First-principles data

We ran mBEEF on B1 TiC and found that its density of electronic states g(E) within roughly 0.4 eV on either side of the Fermi level is 0.136 states/eV per atom.
We ran optPBE-vdW on Ti₆Mo₂AlCo₃ (Cmmm) and found that its density of electronic states g(E) within roughly 0.4 eV on either side of the Fermi level is 0.848 states/eV per atom, its spin polarisation near the Fermi level is 6.44 % and its highest spin magnetic moment among all atomic sites is 0.544 Bohr magnetons.